Simulation summary

Calculations on Te-site B (B(Te)) in 1T-palladium ditelluride (1 in 18) with SOGGA yield a density of states N(E) averaged over approximately EF ± 0.4 eV of 0.493 states/eV per atom.
Calculations on Co-site Zn (Zn(Co)) in Hg2CuTi-type Mn2CoGe (12.5% Zn) with PBEsol (remark: doubtful) yield a density of states N(E) averaged over approximately EF ± 0.4 eV of 0.791 states/eV per atom, a degree of spin polarisation around EF of 59.61 %, a cell spin magnetic moment of 23 Bohr magnetons and a highest spin moment of any atom of 2.641 Bohr magnetons.
Calculations on Pt substituting for Ni in Rh7Ni2 (P-31m) (1 in 6) with r²SCAN+rVV10 yield a density of states N(E) averaged over approximately EF ± 0.4 eV of 1.310 states/eV per atom, a degree of spin polarisation around EF of -0.26 % and a highest spin moment of any atom of 0.972 Bohr magnetons.
With WC, we obtain for Al-site Si (Si(Al)) (site 1 of 4) in NiCu5Al4 (#156) (25% Si) a density of states N(E) averaged over approximately EF ± 0.4 eV of 0.476 states/eV per atom.
Calculations on Ni substituting for In in Nb3In (Pm-3n) (1 in 8) with SG4 yield a density of states N(E) averaged over approximately EF ± 0.4 eV of 1.298 states/eV per atom.
Calculations on a neutral In-on-Ag antisite (In(Ag)) (site 3 of 3) in Au5Ag3In6Sn2 (#25) (32-atom cell) with HSE06 yield a density of states N(E) averaged over approximately EF ± 0.4 eV of 0.268 states/eV per atom.
With PBEsol, we obtain for a neutral As interstitial in MnTi3C2As2 (P3m1) (32-atom cell) a density of states N(E) averaged over approximately EF ± 0.4 eV of 0.505 states/eV per atom, a degree of spin polarisation around EF of -15.13 %, a cell spin magnetic moment of 4.788 Bohr magnetons and a highest spin moment of any atom of 1.339 Bohr magnetons.
Calculations on Co11IrPd12 (#156) with PBEsol yield a density of states N(E) averaged over approximately EF ± 0.4 eV of 1.080 states/eV per atom, a degree of spin polarisation around EF of -51.06 % and a highest spin moment of any atom of 1.997 Bohr magnetons.
Calculations on Co-site Ni (Ni(Co)) in YCo2SiP (#107) (1 in 10) with LDA yield a density of states N(E) averaged over approximately EF ± 0.4 eV of 0.660 states/eV per atom, a degree of spin polarisation around EF of 7.43 %, a cell spin magnetic moment of 3.642 Bohr magnetons and a highest spin moment of any atom of 0.407 Bohr magnetons.
With PBEsol, we obtain for In-site Sn (Sn(In)) in Zr5InPb3 (#193) (1 in 4) a density of states N(E) averaged over approximately EF ± 0.4 eV of 0.657 states/eV per atom.
Calculations on In substituting for Sn (next to 2 Ge and 2 Sn) in Sn2Ge3 (C2) (1 in 12) with HSE06 yield a density of states N(E) averaged over approximately EF ± 0.4 eV of 0.151 states/eV per atom.
With HSE06, we obtain for Co-site Ni (Ni(Co)) in NbIrCo2 (#123) (1 in 16) a density of states N(E) averaged over approximately EF ± 0.4 eV of 0.351 states/eV per atom.
Calculations on Mn-site Re (Re(Mn)) in MnCu2In (#225) (1 in 8) with LDA yield a density of states N(E) averaged over approximately EF ± 0.4 eV of 0.412 states/eV per atom, a degree of spin polarisation around EF of -21.39 % and a highest spin moment of any atom of 3.562 Bohr magnetons.
Calculations on SrRh2Ga2 (#139) with r²SCAN+SOC yield a density of states N(E) averaged over approximately EF ± 0.4 eV of 0.314 states/eV per atom.
Calculations on TaNi6Zn (P-6m2) with vdW-DF-cx (remark: doubtful: the average over energy may be far from the value at the Fermi level itself, and can even change the other way) yield a density of states N(E) averaged over approximately EF ± 0.4 eV of 0.819 states/eV per atom.
With HSE06, we obtain for Al-site Ni (Ni(Al)) (next to 10 Al) in LaMnAl11 (#2) (1 in 22) a density of states N(E) averaged over approximately EF ± 0.4 eV of 0.332 states/eV per atom.
With PBEsol, we obtain for YNiAl3 (#62) a density of states N(E) averaged over approximately EF ± 0.4 eV of 0.449 states/eV per atom.
With r2SCAN, we obtain for IrNi (#59) a density of states N(E) averaged over approximately EF ± 0.4 eV of 1.369 states/eV per atom.
Calculations on a neutral Mo-on-Ti antisite (Mo(Ti)) (site 1 of 2) in TiMoSiC3 (#156) (48-atom cell) with HSE06 yield a density of states N(E) averaged over approximately EF ± 0.4 eV of 0.258 states/eV per atom.
With r2SCAN, we obtain for Fe substituting for Os in DyOs2Si2 (I4/mmm) (25% Fe) a density of states N(E) averaged over approximately EF ± 0.4 eV of 0.874 states/eV per atom, a degree of spin polarisation around EF of -48.60 %, a cell spin magnetic moment of 11.4 Bohr magnetons and a highest spin moment of any atom of 4.646 Bohr magnetons.
Calculations on Ta-site Zr (Zr(Ta)) in TaCrGaC (#187) (1 in 8) with HSE06 yield a density of states N(E) averaged over approximately EF ± 0.4 eV of 0.276 states/eV per atom, a degree of spin polarisation around EF of 34.19 %, a cell spin magnetic moment of 17.11 Bohr magnetons and a highest spin moment of any atom of 2.398 Bohr magnetons.
Calculations on Ti4Co7Ge6 (Im-3m) with PBEsol+U (remark: doubtful: the average over energy may be far from the value at the Fermi level itself, and can even change the other way) yield a density of states N(E) averaged over approximately EF ± 0.4 eV of 0.733 states/eV per atom.
Calculations on Al-site Ga (Ga(Al)) in L21 TiCu2Al (1 in 8) with optB88-vdW yield a density of states N(E) averaged over approximately EF ± 0.4 eV of 0.466 states/eV per atom.
With r2SCAN, we obtain for FeCoNi4 (P3m1) a density of states N(E) averaged over approximately EF ± 0.4 eV of 1.024 states/eV per atom, a degree of spin polarisation around EF of -72.80 % and a highest spin moment of any atom of 2.864 Bohr magnetons.